First-principles data

Within r²SCAN, Zn_Pd in a-Pd80Si20 (site-averaged) (remark: not checked against measurements; a learned potential made the glass; only 2 sites gave a value; sites were chosen for an easy hop of the host's atom) is found to have a binding energy to a neighboring Pd vacancy (positive = attractive) of -0.01 eV.